First-principles data

LDA on r2SCAN+rVV10 geometries predicts that a shorted capacitor of wurtzite Al0.67Sc0.33N (0001) between N-ended TaN(111) electrodes (8 cation planes thick, ordered alloy with zigzag chains of the rarer cation, rock-salt TaN strained to fit the film, abrupt single-domain model) (remark: not checked against measurements; the electrode is strained by up to 5.4%; an electrode reconstructed) has an out-of-plane electric field Ez inside the film (negative if antiparallel to P) of -0.4 MV/cm.
self-consistent HSE06 on r2SCAN+rVV10 geometries predicts that a shorted FeCAP made of (001)-oriented Pca21 ZrO2 and (0001)-oriented, nitrogen-terminated MoN electrodes (single-domain slab with 8 cation planes, MoN in the NiAs structure strained to fit it, atomically abrupt interfaces, polarization measured from the cubic fluorite structure) (remark: not checked against measurements; the electrode is strained by up to 7.6%; an electrode reconstructed; a hybrid is unreliable in the metal) has an out-of-plane electric field Ez inside the film (negative if antiparallel to P) of 10.2 MV/cm.
RPBE on r2SCAN+rVV10 geometries predicts that a tetragonal P4mm BaTiO3(001) slab between two Ni-terminated NiAl(001) contacts held at the same potential (BaO-terminated film of 17 cation planes, NiAl electrodes (CsCl structure) coherently strained to the film, sharp interfaces, monodomain) (remark: not checked against measurements) has an out-of-plane electric field Ez inside the film (negative if antiparallel to P) of -0.6 MV/cm.
RPBE on r2SCAN+rVV10 geometries gives a shorted capacitor of polar (Pca21) Hf0.5Zr0.5O2 (111) between V-ended VN(111) electrodes (6 cation planes thick, ordered alloy, rock-salt VN strained to fit the film, abrupt single-domain model, polarization counted from cubic fluorite) (remark: not checked against measurements; the electrode is strained by up to 6.9%; an electrode reconstructed) an out-of-plane electric field Ez inside the film (negative if antiparallel to P) of -0.6 MV/cm.
TASK on r2SCAN+rVV10 geometries predicts that a shorted PbTiO3-based FeCAP (P4mm phase, (001) orientation) with Pt(001) electrodes (17 cation planes thick, ending in TiO2, fcc Pt strained to fit the film, abrupt single-domain model, with Nb in place of all the outermost cations at its top interface, polarized toward the top interface) (remark: not checked against measurements) has an out-of-plane electric field Ez inside the film (negative if antiparallel to P) of -0.5 MV/cm.
RPBE on r2SCAN+rVV10 geometries predicts that (0001)-oriented wurtzite Al0.67Sc0.33N between shorted (111)-oriented aluminum electrodes (8 cation planes thick, ordered alloy with zigzag chains of the rarer cation, fcc Al strained to fit the film, abrupt single-domain model, with 1 N added for each outermost cation at its top interface, polarized away from the top interface) (remark: not checked against measurements; an electrode reconstructed) has an out-of-plane electric field Ez inside the film (negative if antiparallel to P) of -2.7 MV/cm.
TASK on r2SCAN+rVV10 geometries gives a (001)-oriented SrRuO3/P4mm-BaTiO3/SrRuO3 heterostructure with SrO-terminated electrodes under short-circuit boundary conditions (17 cation planes thick, ending in TiO2, cubic perovskite SrRuO3 strained to fit the film, abrupt single-domain model, with Al in place of all the outermost cations at its top interface, polarized toward the top interface, reached by spontaneous reversal from the opposite polarity) (remark: not checked against measurements; sensitive to spin) an out-of-plane electric field Ez inside the film (negative if antiparallel to P) of 0.1 MV/cm.
RPBE on r2SCAN+rVV10 geometries predicts that a hexagonal wurtzite Al0.67Sc0.33N(0001) slab between the Co-terminated (001) surfaces of two CoAl electrodes shorted together (8-cation-plane alloy film, zigzag-chain minority-cation order, CsCl-type CoAl strained to match, abrupt contacts, single-domain state) (remark: not checked against measurements; sensitive to spin) has an out-of-plane electric field Ez inside the film (negative if antiparallel to P) of -6.3 MV/cm.
LDA on r2SCAN+rVV10 geometries gives a (001)-oriented ferroelectric KNbO3 film (P4mm) sandwiched between short-circuited TiC(001) electrodes (17 cation planes thick, ending in NbO2, rock-salt TiC strained to fit the film, abrupt single-domain model) (remark: not checked against measurements; the electrode is strained by up to 8.1%; sensitive to the k-mesh; carriers spilled into the film in r2SCAN+rVV10, so barriers and fields reflect a pinned band edge, not the interface) an out-of-plane electric field Ez inside the film (negative if antiparallel to P) of -0.9 MV/cm.
TASK on r2SCAN+rVV10 geometries predicts that a shorted capacitor of wurtzite Al0.67Sc0.33N (0001) between Ti-ended TiN(111) electrodes (8 cation planes thick, ordered alloy with zigzag chains of the rarer cation, rock-salt TiN strained to fit the film, abrupt single-domain model, with 1/3 N removed for each outermost cation at its top interface, polarized away from the top interface) (remark: not checked against measurements; the electrode is strained by up to 5.6%) has an out-of-plane electric field Ez inside the film (negative if antiparallel to P) of 8.5 MV/cm.
r2SCAN+rVV10 predicts that a short-circuited Ru(0001)/Hf0.5Zr0.5O2(111)/Ru(0001) capacitor with a polar Pca2_1 film (thickness: 6 cation planes, alloy: ordered, electrodes: hcp Ru strained to the film, model: abrupt single-domain, P reference: cubic fluorite, top interface: +1/2 F per outermost cation, P direction: top to bottom) (remark: not checked against measurements) has an out-of-plane electric field Ez inside the film (negative if antiparallel to P) of 2.0 MV/cm.
LDA on r2SCAN+rVV10 geometries predicts that (0001)-oriented wurtzite AlN between shorted (110)-oriented vanadium electrodes (8 cation layers thick, bcc V strained to match the film, abrupt interfaces, single domain) (remark: not checked against measurements) has an out-of-plane electric field Ez inside the film (negative if antiparallel to P) of 5.4 MV/cm.
TASK on r2SCAN+rVV10 geometries gives a shorted capacitor of polar (Pca21) Hf0.5Zr0.5O2 (001) between Mo(110) electrodes (8 cation planes thick, ordered alloy, at +2% biaxial strain, bcc Mo strained to fit the film, abrupt single-domain model, polarization counted from cubic fluorite) (remark: not checked against measurements) an out-of-plane electric field Ez inside the film (negative if antiparallel to P) of -0.6 MV/cm.
r2SCAN+rVV10 gives a short-circuited W(110)/HfO2(001)/W(110) capacitor with a polar Pca2_1 film (abrupt single-domain model, 8 cation planes across the film, bcc W lattice-matched to the film by strain, cubic fluorite as the polarization reference) (remark: not checked against measurements) an out-of-plane electric field Ez inside the film (negative if antiparallel to P) of 1.6 MV/cm.
TASK on r2SCAN+rVV10 geometries predicts that a tetragonal P4mm KNbO3(001) slab between two Ru-terminated RuAl(001) contacts held at the same potential (KO-terminated film of 17 cation planes, RuAl electrodes (CsCl structure) coherently strained to the film, sharp interfaces, monodomain) (remark: not checked against measurements; the electrode is strained by up to 5.8%; sensitive to the k-mesh; carriers spilled into the film in r2SCAN+rVV10, so barriers and fields reflect a pinned band edge, not the interface) has an out-of-plane electric field Ez inside the film (negative if antiparallel to P) of -1.6 MV/cm.
RPBE on r2SCAN+rVV10 geometries gives a (001)-oriented SrRuO3/P4mm-PbTiO3/SrRuO3 heterostructure with SrO-terminated electrodes under short-circuit boundary conditions (17 cation planes thick, ending in TiO2, cubic perovskite SrRuO3 strained to fit the film, abrupt single-domain model, with Hf in place of all the outermost cations at its top interface, polarized away from the top interface) (remark: not checked against measurements; sensitive to spin; carriers spilled into the film in r2SCAN+rVV10, so barriers and fields reflect a pinned band edge, not the interface) an out-of-plane electric field Ez inside the film (negative if antiparallel to P) of -3.6 MV/cm.
r2SCAN+rVV10 predicts that a shorted capacitor of polar (Pca21) HfO2 (001) between C-ended TaC(111) electrodes (8 cation planes thick, rock-salt TaC strained to fit the film, single domain, polarization counted from cubic fluorite) (remark: not checked against measurements; an electrode reconstructed; an interface reacted) has an out-of-plane electric field Ez inside the film (negative if antiparallel to P) of 2.5 MV/cm.
LDA on r2SCAN+rVV10 geometries gives a shorted capacitor of wurtzite AlN (0001) between Ir(001) electrodes (8 cation planes thick, fcc Ir strained to fit the film, abrupt single-domain model) (remark: not checked against measurements) an out-of-plane electric field Ez inside the film (negative if antiparallel to P) of 2.7 MV/cm.
LDA on r2SCAN+rVV10 geometries gives a shorted capacitor of tetragonal (P4mm) BaTiO3 (001) between O-ended RuO2(110) electrodes (11 cation planes thick, ending in BaO, rutile RuO2 strained to fit the film, single domain) (remark: not checked against measurements; an interface reacted; sensitive to spin) an out-of-plane electric field Ez inside the film (negative if antiparallel to P) of -0.3 MV/cm.
RPBE on r2SCAN+rVV10 geometries predicts that a shorted PbTiO3-based FeCAP (P4mm phase, (001) orientation) with Al(001) electrodes (17 cation planes thick, ending in TiO2, fcc Al strained to fit the film, abrupt single-domain model) (remark: not checked against measurements; sensitive to the k-mesh; carriers spilled into the film in r2SCAN+rVV10, so barriers and fields reflect a pinned band edge, not the interface) has an out-of-plane electric field Ez inside the film (negative if antiparallel to P) of -0.5 MV/cm.
PBEsol on r2SCAN+rVV10 geometries gives (0001)-oriented wurtzite AlN between shorted (110)-oriented copper electrodes (8 cation layers thick, fcc Cu strained to match the film, abrupt interfaces, single domain) (remark: not checked against measurements) an out-of-plane electric field Ez inside the film (negative if antiparallel to P) of -6.3 MV/cm.
PBEsol on r2SCAN+rVV10 geometries predicts that a shorted FeCAP made of (001)-oriented Pca21 HfO2 and (111)-oriented, niobium-terminated NbN electrodes (abrupt monodomain MFM stack, ferroelectric of 8 cation layers, rs-NbN strained to its lattice, P with respect to cubic fluorite) (remark: not checked against measurements) has an out-of-plane electric field Ez inside the film (negative if antiparallel to P) of 3.4 MV/cm.
r2SCAN+rVV10 gives a hexagonal wurtzite AlN(0001) slab between the O-terminated (100) surfaces of two IrO2 electrodes shorted together (8 cation layers, rutile IrO2 strained to match the film, single-domain state) (remark: not checked against measurements; an electrode reconstructed; an interface reacted) an out-of-plane electric field Ez inside the film (negative if antiparallel to P) of -1.7 MV/cm.
RPBE on r2SCAN+rVV10 geometries gives a shorted FeCAP made of (001)-oriented Pca21 ZrO2 and (111)-oriented, zirconium-terminated ZrN electrodes (abrupt monodomain MFM stack, ferroelectric of 8 cation layers, rs-ZrN strained to its lattice, P with respect to cubic fluorite) (remark: not checked against measurements; the electrode is strained by up to 6.2%; a band edge is near the Fermi level in r2SCAN+rVV10, so carriers may spill into the film) an out-of-plane electric field Ez inside the film (negative if antiparallel to P) of -1.8 MV/cm.